DFT results

Compound & Symmetry & System & Method & Result \\
\hline
GaAl4As4Sb & Imm2 & -0.75% biaxial strain in the (001) plane & GGA-PBEsol & calculated direct band gap 0.868 eV \\
SnC & P6$_{3}$mc & uniaxially strained by +1.6% along [11$\bar{2}$0], zero transverse strain & optB88-vdW & effective mass of electrons 0.09 m_0 \\